Simulation summary

Q: What does r2SCAN+rVV10 give for As1 Nb2 Rb3 Se11 (Cc, monoclinic)?
A: The nearest-neighbour bond length d(Nb–Se) is 2.35 Å, the Se–Se nearest-neighbor distance is 2.35 Å, the nearest-neighbour bond length d(As–Se) is 2.39 Å and the nearest-neighbour bond length d(Rb–Se) is 3.34 Å.

Task: estimate the r2SCAN+rVV10 result for Ce2 Li1 S6 Tl3 (C2/m, monoclinic).
Answer: nearest-neighbour bond length d(Ce–S) 2.71 Å, nearest-neighbour bond length d(Li–S) 2.76 Å and nearest-neighbour bond length d(Tl–S) 3.16 Å

Task: estimate the r²SCAN result for Ge2 Sb1 Zr5 (I4/mcm, tetragonal).
Answer: nearest-neighbour bond length d(Zr–Ge) 2.77 Å and nearest-neighbour bond length d(Zr–Sb) 3.00 Å

Task: estimate the r²SCAN result for Ge2 Mg1 Na4 Se6 (C2, monoclinic).
Answer: nearest-neighbour bond length d(Ge–Se) 2.35 Å, nearest-neighbour bond length d(Mg–Se) 2.77 Å and nearest-neighbour bond length d(Na–Se) 2.94 Å

Task: estimate the r2SCAN+rVV10 result for At6 Eu1 Fr2 Li1 (Fm-3m, cubic).
Answer: nearest-neighbour bond length d(Li–At) 2.99 Å, nearest-neighbour bond length d(Eu–At) 3.17 Å and nearest-neighbour bond length d(Fr–At) 4.36 Å

Q: What does r²SCAN give for Ag1 Cu1 Ga1 Zn1 (F-43m, cubic)?
A: The nearest-neighbour bond length d(Ag–Zn) is 2.66 Å, the nearest-neighbour bond length d(Cu–Ga) is 2.66 Å and the nearest-neighbour bond length d(Cu–Zn) is 2.66 Å.

Task: estimate the r²SCAN result for Ag3 Au3 Pt2 (Immm, orthorhombic).
Answer: nearest-neighbour bond length d(Pt–Au) 2.83 Å, nearest-neighbour bond length d(Pt–Ag) 2.84 Å and nearest-neighbour bond length d(Ag–Au) 2.87 Å

Task: estimate the r2SCAN+rVV10 result for H1 I1 Y1 (R-3m, rhombohedral).
Answer: nearest-neighbour bond length d(Y–H) 2.20 Å and nearest-neighbour bond length d(Y–I) 3.08 Å

Q: What does r2SCAN+rVV10 give for Ba2 Na1 O1 (Cmme, orthorhombic)?
A: The nearest-neighbour bond length d(Ba–O) is 2.49 Å and the Na–Na nearest-neighbor distance is 4.13 Å.

Q: What does r²SCAN give for Ca4CrN4 (Pnma)?
A: The nearest-neighbour bond length d(Cr–N) is 1.68 Å and the nearest-neighbour bond length d(Ca–N) is 2.27 Å.

Q: What does r²SCAN give for Fr3IrH6 (Fm-3m)?
A: The nearest-neighbour bond length d(Ir–H) is 1.68 Å and the nearest-neighbour bond length d(Fr–H) is 2.96 Å.

Q: What does r2SCAN+rVV10 give for C12H7N2O7Pr (Cc)?
A: The nearest-neighbour bond length d(O–H) is 0.97 Å, the nearest-neighbour bond length d(C–H) is 1.08 Å, the nearest-neighbour bond length d(C–O) is 1.26 Å, the nearest-neighbour bond length d(C–N) is 1.33 Å and the nearest-neighbour bond length d(Pr–O) is 2.42 Å.

Task: estimate the r²SCAN result for NaLaGa4S8 (Fddd).
Answer: nearest-neighbour bond length d(Ga–S) 2.25 Å, nearest-neighbour bond length d(La–S) 3.03 Å and nearest-neighbour bond length d(Na–S) 3.06 Å

Q: What does r²SCAN give for ordered Ba0.5Ca0.5AuGe (P-3m1, trigonal)?
A: The nearest-neighbour bond length d(Au–Ge) is 2.66 Å, the nearest-neighbour bond length d(Ca–Au) is 3.06 Å and the nearest-neighbour bond length d(Ba–Ge) is 3.54 Å.

Task: estimate the r²SCAN result for ScAu2Si (Cmcm).
Answer: nearest-neighbour bond length d(Au–Si) 2.53 Å and nearest-neighbour bond length d(Sc–Si) 2.85 Å

Q: What does r²SCAN give for Y2NiGa3 (P3m1)?
A: The nearest-neighbour bond length d(Ni–Ga) is 2.46 Å, the Ga–Ga nearest-neighbor distance is 2.51 Å, the nearest-neighbour bond length d(Y–Ni) is 2.89 Å and the nearest-neighbour bond length d(Y–Ga) is 2.98 Å.